Computed values

Task: estimate the transition-state theory on PBE0-D3(BJ) result for the gas-phase reaction Rh(Me-amd)(CO)2 + NH3 → Rh(NH2)(CO)2 + HMe-amd (Me-amd: N,N'-dimethylacetamidinato) (remark: not checked against measurements; the saddle lies below the separated products; the reactants first form a complex; the barrier from the reactants' complex may be much higher).
Answer: log10 of the pseudo-first-order rate constant in s⁻¹ at 100 Pa of co-reactant and 300 °C -2.6 and log10 of the pseudo-first-order rate constant in s⁻¹ at 100 Pa of co-reactant and 400 °C -0.8